{"formula": "ordered Hf0.5Zr0.5Cr3N4", "sg": "Fmmm", "xc": "SevenNet-0 (machine-learned potential)", "remark": "not the ground state", "heat of formation [eV per atom]": -0.8}
{"formula": "AgBr3", "sg": "R-3m", "xc": "AM05", "volume [Å^3/atom]": 31}